{"compound": "Ta₆Nb", "system": "(100)-oriented film, roughly 10 Å in thickness, a {210} face of the cubic parent, outermost tantalum substituted with hafnium", "method": "mBEEF", "density of electronic states g(E) within roughly 0.2 eV on either side of the Fermi level [states/eV per atom]": 1.354}
{"compound": "La₄GeSb", "system": "(001)-oriented film, approximately 9 Å thick, indexed in the unit cell of the ordered structure", "method": "DFT (PBEsol)", "density of electronic states g(E) within roughly 0.2 eV on either side of the Fermi level [states/eV per atom]": 1.439}
{"compound": "Ir3Zn", "space_group": "P-6m2", "method": "DFT (PBEsol)", "density of electronic states g(E) within roughly 0.2 eV on either side of the Fermi level [states/eV per atom]": 0.910, "mean magnitude of the group velocity on the Fermi surface [10⁵ m/s]": 4.162, "modulus of rigidity (Hill average) [GPa]": 141.4, "Hill Young's modulus EH [GPa]": 367.3, "second-order elastic constant C11 [GPa]": 552.3, "second-order elastic constant C12 [GPa]": 189.3}
{"compound": "hexagonal FGT", "space_group": "P6₃/mmc, #194", "system": "two-dimensional crystal, 1-layer", "method": "rVV10", "density of electronic states g(E) within roughly 0.2 eV on either side of the Fermi level [states/eV per atom]": 0.687, "spin polarization around the Fermi energy [%]": 5.26, "maximum site-projected spin moment [μ_B]": 2.491}
{"compound": "trigonal Ag₇Cu₂", "space_group": "P-3m1, #164", "system": "(10-10) surface plane, 9.8 Å slab", "method": "DFT (PBEsol)", "density of electronic states g(E) within roughly 0.2 eV on either side of the Fermi level [states/eV per atom]": 0.266}
{"compound": "orthorhombic ZrTi₂WN₂", "space_group": "Amm2, #38", "system": "(0 1 0) surface plane, 6.9 Å slab", "method": "DFT-LDA", "density of electronic states g(E) within roughly 0.2 eV on either side of the Fermi level [states/eV per atom]": 0.891}
{"compound": "Hf3Ir2RhAl3", "space_group": "P-62m", "system": "(10-10) surface, 6.2 Å film", "method": "hybrid DFT (HSE06)", "density of electronic states g(E) within roughly 0.2 eV on either side of the Fermi level [states/eV per atom]": 0.548}
{"compound": "monoclinic SrPt₂InSb", "space_group": "P2₁/m, #11", "system": "(1 0 0) surface plane, 9.4 Å slab", "method": "DFT (PBEsol)", "density of electronic states g(E) within roughly 0.2 eV on either side of the Fermi level [states/eV per atom]": 0.483}
{"compound": "IrPtGe₄", "system": "(110)-oriented film, approx. thickness 8 Å, Co instead of the outermost Ir", "method": "DFT (PBEsol)", "density of electronic states g(E) within roughly 0.2 eV on either side of the Fermi level [states/eV per atom]": 0.566}
{"compound": "Hf2FeIn", "space_group": "P4/mmm", "system": "(110) surface, 8.6 Å film", "method": "DFT (r2SCAN)", "density of electronic states g(E) within roughly 0.2 eV on either side of the Fermi level [states/eV per atom]": 0.799}
{"compound": "triclinic Ti₅Mo", "space_group": "P-1, #2", "method": "mTASK", "density of electronic states g(E) within roughly 0.2 eV on either side of the Fermi level [states/eV per atom]": 0.994}
{"compound": "Co8Si", "space_group": "I4/mmm", "system": "(110) surface, 10.4 Å film", "method": "DFT (r2SCAN)", "density of electronic states g(E) within roughly 0.2 eV on either side of the Fermi level [states/eV per atom]": 0.632, "spin polarization around the Fermi energy [%]": -49.62, "maximum site-projected spin moment [μ_B]": 1.928}
{"compound": "tetragonal Zr₄PdAg", "space_group": "P4/mmm, #123", "system": "(1 0 1) surface plane, 12.6 Å slab", "method": "DFT (PBEsol)", "density of electronic states g(E) within roughly 0.2 eV on either side of the Fermi level [states/eV per atom]": 0.880}
{"compound": "trigonal In₂Au₂Sn", "space_group": "P-3m1, #164", "system": "(10-10) surface plane, 11.9 Å slab", "method": "r2SCAN+SOC", "density of electronic states g(E) within roughly 0.2 eV on either side of the Fermi level [states/eV per atom]": 0.436}
{"compound": "orthorhombic Ti₃Cr₂N₅", "space_group": "Immm, #71", "system": "(0 0 1) surface plane, 21.9 Å slab", "method": "DFT (PBEsol)", "density of electronic states g(E) within roughly 0.2 eV on either side of the Fermi level [states/eV per atom]": 0.378, "spin polarization around the Fermi energy [%]": -15.29, "maximum site-projected spin moment [μ_B]": 1.876}
{"compound": "YRhAu2", "space_group": "I-4m2", "method": "r2SCAN+SOC", "density of electronic states g(E) within roughly 0.2 eV on either side of the Fermi level [states/eV per atom]": 0.371, "mean magnitude of the group velocity on the Fermi surface [10⁵ m/s]": 5.338}
{"compound": "CrIr₂", "system": "(001)-oriented film, film thickness ca. 8 Å, {0001} surface in the underlying hexagonal setting, Pd substitution at the outermost Ir positions", "method": "DFT (PBEsol)", "density of electronic states g(E) within roughly 0.2 eV on either side of the Fermi level [states/eV per atom]": 1.025, "spin polarization around the Fermi energy [%]": 0.93, "maximum site-projected spin moment [μ_B]": 2.163}
{"compound": "monoclinic Fe₁₃Si₂", "space_group": "C2/m, #12", "system": "(0 0 1) surface plane, 14.0 Å slab", "method": "HSEsol", "density of electronic states g(E) within roughly 0.2 eV on either side of the Fermi level [states/eV per atom]": 0.304, "spin polarization around the Fermi energy [%]": -18.91, "maximum site-projected spin moment [μ_B]": 3.269}
{"compound": "tetragonal YScGa", "space_group": "P4/nmm, #129", "system": "(1 0 0) surface plane, 12.7 Å slab", "method": "SOGGA", "density of electronic states g(E) within roughly 0.2 eV on either side of the Fermi level [states/eV per atom]": 1.541}
{"compound": "monoclinic Ag₃Zn₃Al₂", "space_group": "C2/m, #12", "system": "(0 1 0) surface plane, 6.9 Å slab", "method": "DFT (PBEsol)", "density of electronic states g(E) within roughly 0.2 eV on either side of the Fermi level [states/eV per atom]": 0.313}
{"compound": "rhombohedral Zr₆Ti₁₂O", "space_group": "R-3m, #166", "system": "(11-20) surface plane, 9.0 Å slab", "method": "HISS", "density of electronic states g(E) within roughly 0.2 eV on either side of the Fermi level [states/eV per atom]": 0.470}
{"compound": "orthorhombic Ti₂NbPt₃", "space_group": "Imma, #74", "system": "(0 0 1) surface plane, 17.7 Å slab", "method": "GAM", "density of electronic states g(E) within roughly 0.2 eV on either side of the Fermi level [states/eV per atom]": 1.103, "maximum site-projected spin moment [μ_B]": 0.000}
{"compound": "tetragonal Pd₅Au₂Sb", "space_group": "I4/mmm, #139", "system": "(1 0 0) surface plane, 10.2 Å slab", "method": "DFT (r2SCAN)", "density of electronic states g(E) within roughly 0.2 eV on either side of the Fermi level [states/eV per atom]": 0.497}
{"compound": "RhPt2Zn", "system": "(100) film, about 8 Å thick ({110} on the underlying tetragonal axes), with Ir for the outermost Pt", "method": "hybrid DFT (HSE06)", "density of electronic states g(E) within roughly 0.2 eV on either side of the Fermi level [states/eV per atom]": 0.626}